Relaxed structures from a DFT study of the reaction La-O + CH3OH → La-OCH3 + H-O of one molecule with one La-O bond in amorphous La2Si2O7

They can include metastable forms, forms that only their symmetry keeps from distorting, and reference structures, such as a clean host or a free molecule. Many lattices were held, and may come from another functional. Learned potentials proposed many of the starting structures, and made any amorphous part.

A cell of the film after the reaction (1 C, 4 H, 20 La, 71 O and 20 Si atoms), relaxed in r2SCAN+rVV10:
116
Lattice="11.6534 -0.298 -0.0912 -0.302 11.5676 0.1782 -0.0929 0.1776 11.7196" pbc="T T T"
O 4.954 3.519 0.225
O 11.032 2.712 0.371
O 1.418 4.828 0.443
La 0.146 0.665 0.606
La 8.934 8.997 0.596
La 8.335 2.283 0.708
O 10.945 5.758 1.063
Si 0.684 3.59 1.238
O 3.771 10.754 1.22
O 1.797 2.408 1.259
O 9.482 0.157 1.394
La 3.152 7.359 1.454
O 5.428 7.916 1.518
Si 5.516 3.051 1.641
O 6.253 1.616 1.758
O 7.735 6.794 1.842
O 6.699 4.144 1.918
O 10.563 8.111 2.211
O 3.744 5.521 2.515
Si 11.016 6.575 2.483
Si 6.699 7.919 2.502
O 7.509 9.338 2.505
O 1.553 11.332 2.596
Si 3.072 10.661 2.671
O 9.204 3.174 2.806
O 0.293 3.955 2.808
Si 9.817 0.154 2.984
O 4.496 3.049 2.953
O 11.045 1.294 3.12
O 2.849 9.119 3.074
O 0.894 6.974 3.191
Si 10.649 2.882 3.422
O 10.265 10.353 3.494
La 7.92 5.112 3.601
O 10.158 5.813 3.631
Si 4.09 4.531 3.699
O 3.857 11.514 3.783
La 0.589 9.413 3.883
O 8.623 0.393 4.043
La 2.382 1.662 3.975
O 6.644 7.514 4.103
La 6.149 1.16 4.157
O 2.757 4.041 4.536
O 5.29 4.97 4.673
La 8.563 9.212 4.75
O 10.833 3.133 4.989
La 0.764 5.299 5.122
O 10.71 8.499 5.433
O 7.197 2.742 5.507
O 1.433 11.281 5.479
O 4.139 1.682 5.564
O 8.329 4.925 6.049
O 5.992 11.105 6.119
La 5.653 6.898 6.29
La 9.407 1.392 6.407
O 3.302 6.16 6.41
O 1.212 7.707 6.369
O 11.079 -0.151 6.522
O 10.634 6.146 6.546
O 8.258 7.455 6.519
O 3.726 8.688 6.552
Si 0.994 0.085 6.74
Si 11.286 7.673 6.663
La 3.634 11.056 6.747
Si 7.312 3.765 6.771
O 8.415 10.31 6.774
La 3.836 3.714 6.913
Si 9.026 6.088 6.94
O 1.528 1.657 6.987
Si 2.722 7.529 7.031
O 1.39 4.179 7.123
O 6.035 4.619 7.233
Si 6.944 10.659 7.343
O 10.841 2.542 7.763
Si 0.797 2.873 7.884
O 8.206 3.064 7.885
O 1.453 10.693 7.995
O 7.656 0.371 8.15
O 11.01 8.274 8.093
O 6.463 9.294 8.056
O 8.872 5.959 8.521
O 5.134 7.061 8.653
O 2.555 7.458 8.688
O 4.388 2.356 8.769
La 8.671 8.443 8.841
H 10.97 10.471 8.87
O 4.7 11.257 8.863
O 3.457 4.971 9.157
H 9.489 11.28 9.192
H 11.307 0.499 9.426
O 1.186 2.704 9.444
Si 3.801 6.51 9.401
Si 4.95 1.068 9.515
La 9.761 3.848 9.562
C 10.476 11.097 9.629
Si 7.77 0.522 9.806
La 0.831 9.207 9.979
O 11.289 5.552 10.17
La 5.433 9.087 10.172
O 6.382 1.269 10.285
O 8.945 1.495 10.322
H 10.281 7.021 10.44
O 7.503 10.562 10.546
O 3.831 0.874 10.722
La 2.943 3.349 10.709
O 10.204 7.982 10.651
O 3.22 9.66 10.74
O 7.364 7.874 10.77
O 10.41 10.525 10.909
O 4.099 6.863 10.961
O 8.11 4.321 11.139
Si 2.938 11.048 11.503
O 1.341 11.146 11.472
La 6.524 5.845 11.642
Si 0.288 6.232 11.649
O 1.193 7.569 11.659

A cell of the film after the reaction (1 C, 4 H, 20 La, 71 O and 20 Si atoms), relaxed in r2SCAN+rVV10:
116
Lattice="11.6534 -0.298 -0.0912 -0.302 11.5676 0.1782 -0.0929 0.1776 11.7196" pbc="T T T"
O 10.607 2.82 -0.002
O 0.661 5.267 0.114
La 6.545 5.533 0.097
Si -0.164 6.68 0.226
O 4.81 3.413 0.283
O 1.5 2.726 0.351
O 0.985 7.792 0.563
Si 0.325 3.772 0.686
La 9.211 8.654 0.686
La 8.278 2.14 0.801
O 5.468 8.049 1.263
O 10.033 10.849 1.324
O 10.476 6.137 1.404
La 3.147 7.385 1.427
O 3.813 10.992 1.57
O 6.133 1.444 1.702
Si 5.414 2.886 1.67
O 6.689 3.904 1.93
O 7.479 6.621 2.117
O 0.223 4.009 2.334
O 3.88 5.513 2.414
Si 6.579 7.978 2.443
O 7.638 9.228 2.363
O 11.086 1.318 2.5
Si 10.096 -0.014 2.586
O 8.583 0.513 2.781
O 9.255 3.219 2.754
O 4.42 2.967 2.977
Si 10.806 6.549 2.958
O 10.211 8.082 2.954
Si 3.231 10.61 3.036
Si 10.773 2.834 3.07
O 2.8 9.042 3.067
O 1.813 11.421 3.194
O 0.727 6.95 3.481
Si 4.069 4.488 3.618
La 7.809 4.839 3.749
La 6.486 0.692 4.002
O 10.15 5.516 3.994
O 6.156 7.954 4.016
La 0.578 9.458 3.999
O 10.305 10.706 4.036
O 4.24 11.007 4.218
La 1.933 1.703 4.371
O 2.702 4.114 4.452
O 11.277 2.782 4.622
O 5.248 4.934 4.65
La 8.594 8.972 4.623
O 7.208 2.676 5.114
La 0.795 5.223 5.242
O 8.106 6.706 5.629
O 3.641 1.643 5.715
O 10.653 8.447 5.655
O 7.995 11.062 5.651
O 1.189 10.77 5.856
La 5.629 7.062 6.101
La 9.853 1.174 6.177
O 8.832 4.288 6.253
O 3.318 6.09 6.42
O 1.231 7.605 6.478
Si 7.462 3.324 6.588
Si 9.003 5.847 6.642
O 3.725 8.653 6.564
O 5.768 11.445 6.58
O 10.609 6.109 6.709
O 0.866 1.32 6.756
La 4.073 3.666 6.806
Si 11.324 7.602 6.813
La 3.54 11.061 6.876
Si 7.095 10.659 6.976
O 1.589 3.732 7.071
O 6.369 4.365 7.131
Si 2.773 7.464 7.064
O 7.18 9.04 7.085
Si 0.429 11.232 7.236
O 10.495 10.788 7.336
O 8.093 2.257 7.59
O 10.796 2.522 7.765
Si 0.739 2.597 7.843
H 0.882 5.781 8.101
O 8.482 6.158 8.203
O 11.202 8.177 8.27
O 7.889 11.221 8.324
H 7.512 6.127 8.352
O 1.446 10.78 8.409
O 4.393 1.824 8.55
O 5.411 7.009 8.633
O 2.804 7.357 8.716
O 4.783 10.743 9.043
O 3.826 4.818 9.058
La 9.072 8.795 9.081
C 0.642 5.649 9.163
O 1.205 2.143 9.314
O 11.056 4.847 9.279
Si 4.066 6.389 9.326
Si 5.078 0.679 9.449
La 9.309 3.602 9.373
H 1.45 5.013 9.558
H 0.778 6.63 9.643
Si 7.973 0.183 9.712
O 6.597 1.044 9.938
La 0.93 9.255 10.191
O 9.128 1.169 10.264
La 3.107 3.039 10.464
La 5.555 8.903 10.474
O 10.507 10.016 10.451
O 10.496 7.291 10.75
O 7.584 10.335 10.679
O 4.13 0.67 10.812
O 7.557 7.694 10.837
O 4.212 6.723 10.917
La 11.464 0.649 11.058
O 7.786 4.074 11.07
O 3.313 9.533 11.272
O 1.465 11.273 11.664
Si 3.05 11.041 11.825

A cell of the film with the gas or its products, at a minimum along the reaction's path (1 C, 4 H, 20 La, 71 O and 20 Si atoms), relaxed in r2SCAN+rVV10:
116
Lattice="11.6534 -0.298 -0.0912 -0.302 11.5676 0.1782 -0.0929 0.1776 11.7196" pbc="T T T"
O 10.526 2.812 0.142
O 1.034 7.547 0.106
O 0.791 4.967 0.152
La 6.467 5.63 0.228
O 4.736 3.503 0.425
O 1.364 2.448 0.631
La 8.153 2.114 0.885
Si 0.276 3.595 0.904
La 9.191 8.775 0.854
O 10.626 6.242 1.286
O 9.803 11.131 1.331
O 3.875 0.022 1.364
La 3.032 7.511 1.473
O 5.446 8.104 1.517
O 6.066 1.642 1.942
Si 5.295 3.055 1.862
O 6.481 4.159 2.145
O 7.621 6.754 2.078
O 0.094 4.011 2.504
O 7.616 9.352 2.535
Si 6.661 8.02 2.591
O 2.449 9.505 2.583
Si 9.918 0.086 2.689
O 3.707 5.72 2.653
O 10.888 1.413 2.791
O 8.406 0.595 2.916
O 9.047 3.342 2.876
Si 10.894 6.648 2.854
O 10.311 8.175 2.935
Si 2.97 11.013 2.926
O 1.862 0.184 3.11
O 4.205 3.125 3.088
Si 10.545 2.947 3.263
O 0.823 7.012 3.359
H 4.195 8.695 3.673
Si 3.963 4.632 3.793
La 7.712 5.125 3.859
O 10.179 5.661 3.907
O 10.174 10.651 3.989
La 0.556 9.679 4.127
O 4.003 11.175 4.139
La 6.362 0.725 4.182
H 2.132 7.522 4.215
O 6.503 7.75 4.19
La 1.715 1.907 4.558
H 4.366 7.174 4.565
C 3.965 8.184 4.607
O 2.614 4.319 4.688
O 11.013 2.971 4.824
O 5.199 4.972 4.789
La 8.646 9.018 4.8
O 2.572 8.13 4.86
La 0.593 5.322 5.283
H 4.404 8.817 5.384
O 7.029 2.469 5.718
O 10.807 8.377 5.734
O 8.213 6.83 5.837
O 7.932 11.141 5.784
O 3.447 1.808 5.879
O 0.963 11.156 6.005
O 8.621 4.37 6.228
O 5.545 10.985 6.46
La 9.514 1.517 6.634
La 5.872 7.012 6.665
O 3.608 6.356 6.85
O 1.165 7.245 6.845
Si 7.296 3.536 6.918
Si 8.957 5.846 6.861
O 10.579 6.027 6.851
O 0.533 1.688 6.961
La 3.944 3.828 6.962
Si 11.313 7.512 6.97
Si 6.997 10.679 7.057
La 3.357 11.303 7.131
O 6.195 4.655 7.244
O 1.505 4.064 7.257
O 3.128 9.009 7.385
O 7.277 9.111 7.407
Si 0.189 11.581 7.389
Si 2.662 7.499 7.473
O 10.27 11.053 7.521
Si 0.576 2.991 8.017
O 10.679 3.135 7.976
O 7.828 0.109 8.09
O 8.006 2.829 8.161
O 8.459 6.109 8.359
O 11.141 8.211 8.371
O 4.495 1.981 8.568
O 1.18 11.193 8.602
O 5.198 7.245 9
O 2.518 7.195 9.116
La 8.941 8.459 9.239
O 4.802 10.924 9.172
O 3.817 4.871 9.355
O 1.02 2.486 9.481
Si 5.065 0.863 9.567
Si 7.877 0.314 9.736
La 9.388 4.157 9.742
Si 3.912 6.448 9.655
La 1.022 9.334 10.097
O 9.107 1.215 10.248
O 6.53 1.125 10.271
O 10.487 6.255 10.415
O 7.563 10.376 10.519
La 5.52 9.061 10.624
O 3.907 0.87 10.742
La 2.941 3.179 10.718
O 10.465 9.618 10.728
La 11.331 0.628 11.029
O 7.574 7.76 11.021
O 4.115 6.783 11.234
O 7.746 4.137 11.286
O 3.357 9.743 11.426
O 1.33 11.288 11.609
Si -0.172 6.555 11.753
Si 2.918 11.253 11.842

A cell of the film with the gas or its products, at a minimum along the reaction's path (1 C, 4 H, 20 La, 71 O and 20 Si atoms), relaxed in r2SCAN+rVV10:
116
Lattice="11.6534 -0.298 -0.0912 -0.302 11.5676 0.1782 -0.0929 0.1776 11.7196" pbc="T T T"
O 10.484 2.772 0.072
O 0.746 4.929 0.078
La 6.423 5.577 0.184
O 4.702 3.474 0.396
O 1.312 2.404 0.574
La 8.136 2.063 0.808
Si 0.231 3.562 0.834
La 9.095 8.765 0.778
O 10.586 6.221 1.194
O 3.784 0.053 1.252
O 9.794 11.107 1.269
La 2.969 7.463 1.5
O 5.386 8.053 1.462
Si 5.289 3.01 1.815
O 6.057 1.595 1.852
O 7.581 6.728 2.009
O 6.478 4.111 2.095
O 0.062 3.987 2.432
Si 6.589 7.96 2.546
O 7.529 9.307 2.518
O 2.487 9.504 2.531
Si 9.911 0.058 2.631
O 3.732 5.675 2.635
O 8.397 0.564 2.843
O 10.88 1.385 2.76
O 9.023 3.3 2.814
Si 10.855 6.65 2.755
O 10.232 8.16 2.833
Si 2.947 11.042 2.844
O 1.819 0.156 3.055
O 4.24 3.074 3.07
Si 10.522 2.924 3.209
O 0.783 7.063 3.267
H 4.224 8.924 3.737
Si 3.975 4.58 3.768
La 7.717 5.095 3.783
O 10.159 5.644 3.805
O 10.142 10.617 3.935
La 0.535 9.627 4.017
O 4.029 11.304 3.988
La 6.368 0.722 4.114
O 6.405 7.636 4.132
La 1.625 1.858 4.52
O 2.611 4.242 4.629
H 3.938 7.441 4.675
C 3.963 8.537 4.714
La 8.605 8.984 4.727
O 11 2.979 4.763
O 5.183 4.919 4.8
La 0.625 5.339 5.109
O 2.707 9.063 5.113
H 4.734 8.933 5.386
O 10.767 8.334 5.633
O 6.982 2.416 5.7
O 7.885 11.089 5.74
O 8.196 6.784 5.757
O 3.35 1.758 5.869
O 0.9 11.125 5.969
H 2.678 8.998 6.133
O 8.568 4.322 6.168
O 5.482 10.935 6.402
La 9.464 1.473 6.619
La 5.835 6.897 6.574
O 10.57 5.967 6.74
O 1.153 7.219 6.691
Si 8.948 5.797 6.776
O 3.537 6.327 6.779
O 0.462 1.666 6.908
Si 7.255 3.492 6.886
La 3.893 3.757 6.924
Si 11.284 7.462 6.855
Si 6.935 10.617 7
La 3.306 11.311 7.084
O 1.455 4.054 7.168
O 6.149 4.595 7.244
O 7.209 9.045 7.339
Si 0.139 11.557 7.351
Si 2.562 7.344 7.54
O 10.223 11.019 7.509
O 2.894 8.914 7.567
Si 0.537 2.987 7.948
O 10.636 3.107 7.947
O 7.774 0.036 8.045
O 7.982 2.788 8.123
O 8.455 6.07 8.274
O 11.131 8.147 8.266
O 4.493 1.858 8.44
O 1.132 11.196 8.57
O 5.072 7.176 8.935
O 2.389 6.948 9.127
O 4.777 10.826 9.102
La 8.919 8.403 9.162
O 3.825 4.748 9.326
O 1.016 2.48 9.404
Si 5.037 0.77 9.483
Si 7.831 0.236 9.69
La 9.356 4.15 9.688
Si 3.86 6.322 9.65
La 0.987 9.276 10.015
O 6.481 1.049 10.216
O 9.061 1.14 10.195
O 10.477 6.244 10.326
O 7.516 10.305 10.49
O 3.845 0.792 10.619
La 5.458 8.974 10.56
La 2.91 3.089 10.706
O 10.418 9.554 10.651
La 11.293 0.582 10.929
O 7.525 7.69 10.93
O 7.708 4.093 11.221
O 4.064 6.694 11.214
O 3.311 9.688 11.369
O 1.27 11.225 11.528
Si -0.194 6.533 11.675
O 0.93 7.688 11.766
Si 2.859 11.197 11.757

A cell of the film after the reaction (1 C, 4 H, 20 La, 71 O and 20 Si atoms), relaxed in r2SCAN+rVV10:
116
Lattice="11.6534 -0.298 -0.0912 -0.302 11.5676 0.1782 -0.0929 0.1776 11.7196" pbc="T T T"
O 10.556 2.792 -0.029
O 0.982 4.771 0.134
O 1.345 2.195 0.437
O 4.771 3.49 0.432
La 6.453 5.641 0.393
Si 0.326 3.384 0.751
La 8.216 2.107 0.857
O 10.54 5.824 1.006
La 9.269 9.015 0.979
O 10.085 0.029 1.082
O 3.751 0.073 1.298
La 2.971 7.458 1.541
O 5.342 8.202 1.571
O 6.069 1.498 1.803
Si 5.372 2.945 1.813
O 6.645 3.95 2.132
O 0.241 3.622 2.385
O 3.934 5.561 2.429
O 7.356 6.709 2.397
H 0.958 5.197 2.505
Si 10.954 6.367 2.498
O 10.913 7.972 2.452
O 2.389 9.542 2.504
O 7.583 9.314 2.557
Si 9.882 0.125 2.703
O 0.913 6.15 2.744
Si 6.495 8.097 2.708
O 9.252 3.273 2.858
Si 2.946 11.027 2.882
O 8.371 0.607 2.956
O 4.379 3.037 3.128
O 1.873 0.212 3.165
O 10.859 1.243 3.445
Si 10.708 2.898 3.378
O 10.029 10.282 3.512
H 3.806 8.45 3.588
Si 4.103 4.608 3.704
O 10.209 5.755 3.766
La 7.839 4.944 3.886
La 6.287 0.802 4.14
La 0.579 9.67 4.097
O 4.032 11.126 4.057
O 6.202 8.138 4.32
H 3.986 6.943 4.489
O 2.06 7.715 4.509
C 3.456 7.898 4.465
La 1.792 1.99 4.568
O 2.721 4.357 4.574
O 5.281 5.054 4.729
O 11.285 3.285 4.831
La 8.498 9.081 4.853
H 3.805 8.556 5.267
La 0.932 5.661 5.373
O 7.099 2.659 5.536
O 10.714 8.507 5.688
O 8.114 6.844 5.759
O 7.941 11.227 5.777
O 3.562 1.819 5.866
O 0.964 11.135 6.011
O 8.693 4.442 6.286
La 5.698 7.134 6.494
O 5.545 11.203 6.465
La 9.533 1.595 6.558
Si 7.304 3.617 6.843
Si 8.949 5.968 6.83
O 10.576 6.182 6.768
O 3.367 6.322 6.806
O 0.653 1.721 6.902
La 3.978 3.846 6.978
Si 11.189 7.708 6.988
Si 6.972 10.774 7.033
O 1.119 7.654 7.059
La 3.352 11.295 7.12
O 1.521 4.138 7.216
O 6.198 4.719 7.198
O 3.476 8.943 7.218
O 7.212 9.181 7.289
Si 0.21 11.621 7.377
Si 2.687 7.6 7.521
O 10.28 11.219 7.528
Si 0.623 3.025 7.957
O 10.701 3.057 8
O 7.827 0.114 8.106
O 7.947 2.796 8.051
O 8.47 6.231 8.333
O 10.831 8.375 8.372
O 4.421 2.029 8.593
O 1.143 11.129 8.604
O 5.267 7.313 8.99
O 2.62 7.353 9.161
O 4.734 10.934 9.167
O 3.838 4.962 9.331
La 8.684 8.514 9.296
O 1.134 2.501 9.388
Si 4.956 0.869 9.568
Si 7.773 0.367 9.737
La 9.278 4.151 9.66
Si 3.999 6.525 9.668
O 10.791 5.944 10.123
La 0.852 9.247 10.137
O 8.99 1.284 10.237
O 6.418 1.168 10.253
O 7.453 10.443 10.563
La 11.3 0.65 10.735
O 3.74 0.849 10.681
La 2.972 3.245 10.689
La 5.439 9.108 10.781
O 10.336 9.656 10.753
O 7.616 7.831 11.241
O 7.745 4.203 11.301
O 4.184 6.829 11.256
O 3.249 9.733 11.415
Si -0.077 6.299 11.585
O 1.174 11.182 11.586
O 0.921 7.556 11.78
Si 2.766 11.239 11.81

A cell of the film after the reaction (1 C, 4 H, 20 La, 71 O and 20 Si atoms), relaxed in r2SCAN+rVV10:
116
Lattice="11.6534 -0.298 -0.0912 -0.302 11.5676 0.1782 -0.0929 0.1776 11.7196" pbc="T T T"
O 10.671 2.81 0.012
O 1.081 4.784 0.194
La 6.639 5.589 0.234
O 5.006 3.523 0.393
O 1.406 2.193 0.534
La 8.4 2.042 0.727
O 10.281 -0.058 0.903
Si 0.415 3.414 0.853
La 9.552 8.887 0.899
O 10.802 5.933 1.189
La 3.019 7.253 1.484
O 5.39 7.721 1.531
O 3.759 11.113 1.498
O 6.234 1.415 1.682
Si 5.596 2.889 1.736
O 6.88 3.876 2.005
O 7.433 9.229 2.038
O 3.599 5.282 2.3
O 7.551 6.579 2.407
Si 10.1 0.028 2.519
O 0.347 3.687 2.477
Si 6.617 7.906 2.584
O 8.557 0.413 2.752
O 9.355 3.046 2.796
Si 11.064 6.348 2.752
O 10.358 7.796 2.917
Si 3.141 10.722 2.946
O 2.855 9.116 3.005
O 4.606 2.944 3.053
O 1.659 11.385 3.123
O 11.098 1.129 3.211
O 0.987 6.891 3.235
Si 10.823 2.761 3.349
O 10.231 10.187 3.322
Si 4.088 4.459 3.583
La 8.042 4.747 3.802
O 10.459 5.298 3.807
La 6.594 0.673 4.008
La 0.638 9.388 4.043
O 6.312 8.19 4.147
O 4.059 11.316 4.135
La 2.018 1.669 4.43
O 5.307 5.207 4.35
O 2.832 4.037 4.543
La 8.677 8.921 4.65
O 11.283 2.932 4.893
O 7.397 2.517 5.308
La 0.941 5.263 5.25
O 8.218 6.667 5.565
O 8.311 11.218 5.631
O 10.708 8.553 5.722
O 1.016 11.019 5.785
O 3.586 1.707 6.005
La 5.672 6.84 5.991
O 5.908 10.945 6.248
O 8.867 4.315 6.272
O 3.265 6.04 6.419
O 1.247 7.676 6.446
O 3.771 8.559 6.431
La 9.799 1.465 6.538
O 10.695 6.106 6.621
Si 7.449 3.436 6.664
Si 9.052 5.885 6.712
La 3.591 11 6.706
O 6.245 4.473 6.792
O 0.832 1.535 6.863
Si 11.336 7.615 6.85
Si 7.363 10.644 6.851
Si 2.787 7.455 7.021
O 7.745 9.08 7.022
La 3.956 3.695 7.162
O 1.512 3.971 7.151
Si 0.422 11.432 7.266
O 10.53 11.049 7.609
H 5.523 9.137 7.732
O 8.011 2.634 7.921
O 8.049 -0.062 8.027
Si 0.83 2.783 7.982
O 10.913 2.73 8.205
O 8.597 6.17 8.217
O 11.18 8.106 8.335
O 1.499 10.824 8.301
O 4.776 0.218 8.395
O 5.133 6.446 8.525
O 2.712 7.492 8.687
C 5.488 9.226 8.814
H 5.796 7.128 8.959
H 5.755 10.265 9.034
H 4.449 9.093 9.138
O 4.782 2.761 9.212
O 3.098 4.96 9.227
La 8.89 8.453 9.235
O 1.523 2.273 9.336
La 9.416 4.081 9.535
Si 3.758 6.391 9.461
O 6.357 8.319 9.454
Si 8.02 0.307 9.637
Si 5.066 1.226 9.565
La 1.112 9.234 10.031
O 9.149 1.344 10.115
O 6.57 0.88 10.187
O 10.76 5.891 10.275
O 7.896 10.454 10.591
La 11.492 0.634 10.7
O 10.627 9.585 10.689
O 4.018 0.926 10.822
La 3.028 3.365 10.883
O 4.151 6.739 10.981
O 7.883 4.148 11.156
O 3.548 9.735 11.164
O 7.958 7.763 11.383
La 5.973 9.441 11.527
O 1.442 11.179 11.527
Si 0.01 6.3 11.659
O 1.037 7.556 11.724
Si 3.039 11.177 11.717
